Calculated properties

| crystal | symmetry | method | result |
|---|---|---|---|
| MgTi2(PO4)3 | R-3c | r²SCAN+U shifted to the HSE06 gap | ordinary refractive index at 589 nm 1.84; nc(589 nm) 1.46 |
| orthorhombic Pb2O(CO3) | P2_12_12_1 | r²SCAN shifted to the HSE06 gap | n (E ∥ a, λ = 589 nm) 2.14; refractive index along the b axis at 589 nm 2.01; nc(589 nm) 2.14 |